DFT results

| crystal | system | functional | remark | ΔE$_{B}$(Lu 4d) relative to Lu_Hf (q = -1) [eV] |
|---|---|---|---|---|
| baddeleyite-type hafnia | Lu–S complex (Lu$_{\mathrm{Hf}}$–S$_{\mathrm{O}}$), charge +1, on the O site with 3 Hf at 2.04 to 2.14 Å, atom: Lu with 6 O at 2.09 to 2.28 Å and 1 S at 2.69 Å, part of the defect | PBEsol ΔSCF on r2SCAN geometries | such values missed their lab check, which had only other elements | 0.81 |